Calculated properties

PBE predicts that the tetragonal LaRhSi3(100) surface (#107) (4.3 Å film) has a work function of 4.08 eV.
PBE gives the orthorhombic TaNbN2(010) surface (#26) (17.2 Å film) a work function of 3.88 eV.
PBE gives the monoclinic WMo2AlN4(010) surface (#8) (7.7 Å film) a work function of 4.06 eV.
PBE predicts that the hexagonal MoN(11-20) surface (#194) (5.7 Å film) has a work function of 4.19 eV. Measurements on MoN (phase not stated) find a work function of 5.33 eV (capacitor top electrode material).
PBEsol gives a (100)-oriented slab of NbWSi4 (about 8 Å thick ({001} on the underlying tetragonal axes), with As for the outermost Si) a work function of 4.76 eV.
r2SCAN gives a sheet of MoSTe (R3m) (2 layers) (remark: doubtful) a work function of 3.46 eV.
PBEsol gives bismuth incorporated on the selenium sublattice in a sheet of SnPtS2Se2 (8.33% Bi) (remark: doubtful) a work function of 5.70 eV.
PBE predicts that the (100) surface of ZrCuSiAs (P4/nmm) (5.5 Å film) has a work function of 4.52 eV.
HSE06 predicts that a (11-20) film of Y2C (about 7 Å thick, with La for the outermost Y) has a work function of 2.33 eV.
PBEsol predicts that a (100)-oriented slab of Te (about 11 Å thick) has a work function of 4.64 eV.
revPBE gives the monoclinic Fe4Co(001) surface (#15) (8.8 Å film) (remark: doubtful) a work function of 4.03 eV.
PBE gives the (010) surface of HfZrSi2 (Pmc21) (10.5 Å film) a work function of 3.98 eV.
RPBE gives the (11-20) surface of Li2F (P-3m1) (4.3 Å film) a work function of 2.57 eV.
PBE predicts that the tetragonal TiRuGe(001) surface (#129) (6.1 Å film) has a work function of 3.70 eV.
PW91 gives the (001) surface of rock-salt ZrN (Fm-3m) (9.1 Å film) a work function of 1.84 eV. When ZrN (Fm-3m) is measured, the work function is 3.9 eV.
PBE gives the tetragonal LaIrSi3(100) surface (#107) (6.4 Å film) a work function of 3.82 eV.